Calculated properties

DFT-r2SCAN predicts that VIr3 (Pm-3m) has a 450 nm reflectance of 71 %, a 550 nm reflectance of 66 %, a 633 nm reflectance of 66 % and a 650 nm reflectance of 67 %.

r2SCAN+U+rVV10 predicts that Mn2(TeO3)Br2 (P21/m) has a calculated minimum direct band gap of 3.09 eV and a calculated band gap with SOC of 2.91 eV.

r2SCAN+U gives PbFe3(CO3)4 (C2) a V$_{zz}$(Pb) of -9.58 ×10²¹ V/m² and a η of the EFG at Pb of 0.01.

DFT-r2SCAN predicts that InMoIr$_{2}$ (P4/mmm) has an average interband dielectric loss factor ε″ over the 800–2500 nm band of 33.

DFT-r2SCAN predicts that HfScCa$_{2}$As$_{4}$ (P2/m) has a bare intraband plasma frequency ħω_p of 3.02 eV, a minimum principal-axis bare plasma energy ħω_p,min of 2.32 eV, a lowest-energy plasmon of 16.49 eV, a solar absorptance at zero transmittance of 61 %, a daylight transmission at 10 nm thickness of 40 % and an energy width ΔE of the hyperbolic window of 0.00 eV.

r2SCAN shifted to the HSE06 gap predicts that PuYTl$_{2}$O$_{6}$ (Fm-3m) has a long-wavelength index of refraction of 2.47, an electronic part of the relative permittivity (ε$_{el}$) of 6.10, a 589 nm refractive index of 2.74, a direct optical absorption onset E$_{onset}$ at 1 μm⁻¹ of 1.95 eV, a calculated absorption edge offset above E$_{g}$ of 0.24 eV and a direct optical absorption onset E$_{onset}$ at 10 μm⁻¹ of 2.84 eV.

r2SCAN+rVV10 gives SnCdBr$_{4}$ (C2/m) an electron effective mass m$_{e}$* along the b direction of 0.38 m_e, an electron effective mass at 11° from c* of 0.51 m_e and an electron effective mass m$_{e}$* at 11° from a of 1.6 m_e.

DFT-r2SCAN predicts that Zn$_{2}$Ag$_{2}$CaSr (P-3m1) has an E$_{form}$ of -0.27 eV per atom.

DFT-r2SCAN gives the 119Sn Mössbauer spectrum of Y2Ni3GaSn4 (P-4m2) an average isomer shift relative to CaSnO$_{3}$ or SnO$_{2}$ of 1.60 mm/s.

DFT-r2SCAN gives ZnPd$_{3}$ (P6$_{3}$/mmc) a bare intraband plasma frequency ħω_p of 4.93 eV, a minimum principal-axis bare plasma energy ħω_p,min of 4.27 eV, a −Re(ε)/Im(ε) at a wavelength of 633 nm of 0.39, a solar absorptance at zero transmittance of 35 %, a daylight transmission at 10 nm thickness of 27 % and an energy width ΔE of the hyperbolic window of 0.00 eV.

DFT-r2SCAN predicts that PtRhCaGe$_{2}$ (I-4m2) has a d$_{NN}$(Pt–Ge) of 2.48 Å, a d$_{NN}$(Rh–Ge) of 2.48 Å and a d$_{NN}$(Ca–Ge) of 3.20 Å.

DFT-r2SCAN predicts that GaCo$_{5}$Ti$_{2}$B$_{2}$ (P4/mbm) has a shear modulus of 128 GPa, a modulus of elasticity in tension of 323 GPa, a Poisson's ratio (μ) of 0.26, a mass density of 7.66 g/cm³, a bulk modulus under hydrostatic loading of 228 GPa and an elastic anisotropy (universal index) of 0.33.